When a surface O atom (bonded to Ti, and to Ti of the adsorbate; accepting an H bond from O; level with the adsorbate-free surface's top heavy atom) beside the adsorbed product of the step O-Ti(NMe2)3* + OH → O-Ti(NMe2)2(OH)* + NMe2 (earlier: Ti(NMe2)4 binds at O-H and loses NMe2 as HNMe2) on hydroxylated anatase TiO₂(001) surface (4.7 terminal OH/nm²) (coverage = 0.78/nm2) is calculated with HSE06 ΔSCF on r2SCAN+rVV10 geometries (remark: its lab check passed, but had no case like this; the real surface's full reconstruction is left out; the product may have lower forms), the O 1s core ionization energy (relative to the vacuum level of the surface with no adsorbate, calibrated using one experimental peak) is 535.67 eV and the O 1s relative binding energy (substrate line set to zero) is -0.09 eV.
We ran r2SCAN ΔSCF on r2SCAN+rVV10 geometries on an Al atom (bonded to 3 Cl, and to 2 F of the surface) of intact adsorbed AlCl3 on AlN(0001) with 75% F coverage relative to the top-layer Al sites (coverage = 1.00/nm2) (remark: its lab check passed, but had no case like this; the slab has an unscreened polarization field; partly dissociated, with a bond stretched by over 18%; at best metastable, as a reacted form is lower; a bond of the surface opens) and found that its final-state term of ΔE_B(Al 2p3/2) relative to the substrate peak is 0.71 eV.
When an O atom (bonded to 1 Ga and 3 Zn; 3.95 Å from the defect) at interstitial H (charge +1; as a hydroxyl; nearest metals Zn at 2.4 Å, Zn at 2.5 Å, Ga at 2.6 Å, Zn at 2.7 Å and Ga at 3.0 Å) in amorphous Ga-Zn-O with Ga:Zn = 2:1 is calculated with LAK on r2SCAN geometries (remark: such values missed their lab check; a learned potential made the glass; includes a lasting rearrangement of the glass), the ¹⁷O quadrupole coupling constant (C_Q) is -2.98 MHz.
We ran r2SCAN+rVV10 on a vacuum-separated HfO₂ (111) slab containing 6 cation planes and constructed from the non-centrosymmetric orthorhombic structure (space group Pca2_1) (1×2 slab, polar c axis, OH⁻ and H⁺ adsorbed on the positive and negative faces respectively (2 each), 2 La-for-Hf substitution and 1 O vacancy, counts per 90 Å² cell, dopants mid-slab) (remark: not checked against measurements; sensitive to the arrangement of H; the k-mesh can miss a band edge) and found that its ionization energy at the positive polar face is 5.69 eV, its IP on the negative side of the polarization is 6.30 eV, its EA of the positively polarized surface is 1.91 eV, its EA (negative polar face) is 2.52 eV and its calculated band-gap energy (counting any surface states) is 3.8 eV.
We ran r2SCAN+rVV10 on the band of the rock of CH2 bonded to C and N (mixed with the rock of CH3 bonded to C; rock of CH3 bonded to N; the higher in wavenumber of 2 such; one mode per cell) at the reacting site before the step O-H* + (O)2Hf(NEtMe)2* → (O)3Hf(NEtMe)* + HNEtMe (earlier: Hf(NEtMe)4 binds at O-H and loses NEtMe as HNEtMe, then the grafted group loses NEtMe as HNEtMe to another O-H) on amorphous SiO2 with 4.1 OH per nm² (1.5 nm² cell) (remark: not checked against measurements; one small patch, and a learned potential made the glass) and found that its IR intensity per cell from the dynamic dipole normal to the surface is 0.0 km/mol.
When gaseous VO(OH) (name: hydroxooxovanadium) is calculated with binary-encounter-Bethe (BEB) theory on Hartree-Fock orbitals with an ωB97M-V threshold (remark: not checked against measurements), the Maxwellian-averaged ionization rate coefficient at an electron temperature of 2 eV is 1.9e-16 m³/s.
When the band of the skeletal bend at CH bonded to two C and Ru (mixed with the antisymmetric Ru-C stretch of CH bonded to two C and Ru; the lower in wavenumber of 2 such; 2 modes per cell) at the reacting site after the step RuCp2 → Ru(C5H5)* + C5H5* on bare (111)-oriented Rh (lateral cell size 1.0 nm²) is calculated with r2SCAN+rVV10 (remark: the product may have lower forms), the band composition (share of the assigned motion) is 75 %.
We ran HSE on C on N's site with added H near the interface of Si3N4 on the polar faces of GaN (1.4 Å deep in GaN, interface 1, Ga-face (0001) GaN/Si₃N₄) (remark: one site in one model; its depth differs with its charge) and found that its total spin magnetisation in charge state 0 is 0.00 μB.
When aluminum substituting for nickel (Al_Ni) in Ni₃Si (Pm3̄m) is calculated with optB86b-vdW on r2SCAN geometries (remark: not checked against measurements), the heat of solution of aluminum (references: bulk Al and bulk Ni) is -0.45 eV.
We ran rev-vdW-DF2 on CH₂CHCH₂* → CH₂CHCH* + H*, Al/Cu-terminated θ-CuAl₂(101) (remark: not checked against measurements; the surface itself rearranges) and found that its reaction energy at infinite separation of the adsorbed species is 0.24 eV.
When Ga diffusion along the Σ11 (113)[1-10] symmetric tilt grain boundary in fcc Cu is calculated with GGA-PBEsol (remark: the same calculation in r2SCAN missed its lab check), the segregation energy, E_seg, with respect to the most stable bulk site in Cu (negative for attraction) is -0.12 eV.
We ran r2SCAN+rVV10 with HSE06 band edges on rhenium substituting for cadmium (Re_Cd) in wurtzite CdSe (P6₃mc) (remark: a charge may not be stable) and found that its highest stable defect charge state is 3 e.